Crystal	System	Functional	Remark	Ru-Ru bond length (min) [angstrom]	Longest Ru–Ru bond length [angstrom]	Distance from Ru to the nearest C atom of the adsorbate [angstrom]	Maximum Ru–C bond distance to the adsorbate [angstrom]
clean Ru(0001)	surface Ru atom (bonded to 9 Ru, and to 2 C of the adsorbate; level with the adsorbate-free surface's top heavy atom) beside reacted PhSH (split into C6H5S (on Ru) and H (on Ru)), coverage 0.99 per nm²	r2SCAN+rVV10	other products may be lower	2.59	2.76	2.17	2.55